Simulation summary

Compound & System & Functional & Remark & Double donor level (+2/+1) above E$_v$ [eV] & Double donor level (+2/+1) below E$_c$ [eV] \\
\hline
cubic boron arsenide & substitutional bismuth on the boron site (Bi$_\text{B}$), M$_{tot}$ = 0 μ_B at q = +2, M$_{tot}$ = 1 μ_B at q = +1 & r²SCAN & this method missed its lab check & 0.26 & 1.11 \\